Simulation summary

Calculations on a (1 0 1)-oriented CaSc2In3 surface [P4/mmm, No. 123] (slab thickness = 13.6 Å) with HSE12s yield a N(E) within ~0.2 eV of E_F of 0.523 states/eV per atom.
With DFT-LDA, we obtain for a neutral W-site vacancy (V_{W}) in Be12W [I4/mmm, No. 139] (Be-rich environment, 52 atoms per supercell) (remark: doubtful: it includes the strain energy of another functional's geometry) a formation energy of 1.80 eV.
Calculations on HfSnS2Se2 [P2/m, No. 10] with r2SCAN+D3(BJ) yield a cell length a of 6.098 angstrom, a b-axis lattice constant of 3.697 angstrom, a unit-cell parameter c of 6.532 angstrom, a D_calc of 5.863 g/cm³, a mean NN distance of 2.599 angstrom and an average distance from Sn to its 6 nearest neighbors of 2.658 angstrom.
Calculations on a (1 1 0)-oriented D4 silver antimony telluride surface (slab thickness = 12.0 Å) with r²SCAN yield an ionisation energy of 4.39 eV.
With r2SCAN+D3(BJ), we obtain for the (001) surface of Ti2Sn [Cmcm] (8.9 Å film) a surface formation energy of 2.03 J m-2.
With AM05, we obtain for As substituting for N (site 8 of 8) in InGaN2 [Cm] (1 in 16) a calculated ε(lowest unoccupied) − ε(highest occupied) of 0.016 eV.
Calculations on Na substituting for Mg in wurtzite MgTe [P63mc] (1 in 18) with r²SCAN yield a cell length a of 4.577 angstrom, a unit-cell parameter c of 7.525 angstrom, a ⟨d_NN⟩ (dopant site, 4-fold coordination) of 3.014 angstrom and a per-atom volume change ΔV/V_0 of 1.225 %.
Calculations on a S atom occupying an O lattice site (S_{O}) in Hf2Zr2C3O [R-3m, No. 166] (1/4 substitution) with BEEF-vdW (remark: doubtful: it includes the strain energy of another functional's geometry) yield an energy of substitution of 3.00 eV.